{"formula": "orthorhombic Ge3Sc", "sg": "Cmcm, no. 63", "xc": "r²SCAN", "σ_abs/V for a small spherical nanoparticle in water at λ = 400–700 nm [μm²/μm³]": 12, "σ_abs/V for a small spherical nanoparticle in water at λ = 700–1350 nm [μm²/μm³]": 3.1}
{"formula": "tetragonal La5Ni2Te", "sg": "I4/mcm, no. 140", "xc": "r²SCAN", "free-carrier plasma frequency [eV]": 2.10, "root-mean-square Fermi velocity [×10⁵ m/s]": 2.35, "ρλ [×10⁻¹⁶ Ω m²]": 28.5, "minimum plasma frequency [eV]": 2.03, "ħω_p (max) [eV]": 2.14, "figure of merit ρλ along the optimal transport axis [×10⁻¹⁶ Ω m²]": 27.6}